When ordered Mg<sub>0.5</sub>Hg<sub>0.5</sub>Se in R-3m is calculated with r2SCAN+D3(BJ), the low-frequency dielectric constant is 8.9.
When Ba1 F6 Th1 in Fm-3m is calculated with GGA-PBEsol, the low-frequency dielectric constant is 5.3.
When cubic diamond (C) (-2.4% uniaxial strain along [111]) is calculated with r²SCAN, the low-frequency dielectric constant is 5.8. Measurements on C (diamond, Fd-3m) find a static permittivity of 5.5 (undoped).
We ran GGA-PBEsol on In2 Te5 in I4/m (-3% biaxial strain in the (001) plane) (remark: doubtful) and found that its low-frequency dielectric constant is 28.1.
We ran GGA-PBEsol on gahnite (ZnAl<sub>2</sub>O<sub>4</sub>) (-2.25% uniaxial strain along [111], other dimensions held) and found that its low-frequency dielectric constant is 8.6. Measurements on unstrained ZnAl2O4 (spinel, Fd-3m) find a static permittivity of 8.5 (ceramic, microwave frequency).
When In3 S6 Sc1 in R3 is calculated with GGA-PBEsol, the low-frequency dielectric constant is 21.4.
We ran GGA-PBEsol on CaSc2O4 in Fd-3m and found that its low-frequency dielectric constant is 17.7.
We ran r²SCAN on Br4 Cl2 Cs2 Ti1 in I4/mmm (on the lattice of Rb2TiBr4Cl2) and found that its low-frequency dielectric constant is 6.5.
When Cs1 H1 S1 in I4/m is calculated with r2SCAN+D3(BJ), the low-frequency dielectric constant is 7.5.
When InAlN2 in P-4m2 is calculated with GGA-PBEsol (remark: doubtful), the low-frequency dielectric constant is 11.0.
When Ba1 Mo2 O8 Pb1 in I-4 is calculated with GGA-PBEsol, the low-frequency dielectric constant is 28.8.
When Bi2 In2 O1 S5 in P1 is calculated with r²SCAN, the low-frequency dielectric constant is 39.9.